Compound  Symmetry  Theory  Remark  Formation energy [eV/atom]
ordered SrMg₀.₂₅Zn₀.₇₅  I4₁/amd  PET-OMAD-S (machine-learned potential)  -  -0.12
TiRuBi2O8  Amm2  PBEsol  -  -1.62
C₂₆H₁₂F₆N₂S₄  P-1  rVV10  -  -0.29
intermetallic Ti₄MnMoNi₂  P4/mmm  r2SCAN  -  -0.27
Ba2CaS3  P-3m1  r2SCAN  -  -2.40
intermetallic ScPt₂Ag  P4/mmm  PET-MAD-S 1.6 (machine-learned potential)  -  -0.85
niobium zirconium nitride NbZrN₂  C2/m  PBEsol  -  -1.60
ScZnBi  I4/mmm  PBEsol  -  -0.34
intermetallic Ag₈Cu  P-3m1  vdW-DF-cx  doubtful: it includes the strain energy of another functional's geometry  0.04
intermetallic LiNbRhGa  F-43m  PBEsol  -  -0.53
ordered MgS₀.₁₂₅Se₀.₈₇₅  P3m1  SevenNet-0 (machine-learned potential)  -  -1.27
AlPSSe₃  P1  RPA@r²SCAN  -  -0.57